DFT results

r²SCAN gives TaRhPt (space group No. 44) a mean Bader basin volume (Ta) of 12.5 Å³, a mean Bader basin volume (Rh) of 15.8 Å³ and a mean Bader basin volume (Pt) of 18.0 Å³.
r²SCAN predicts that CeRu2CP (space group No. 63) has a mean Bader basin volume (Ce) of 17.9 Å³, a mean Bader basin volume (Ru) of 15.5 Å³, a mean Bader basin volume (C) of 11.2 Å³ and a mean Bader basin volume (P) of 15.3 Å³.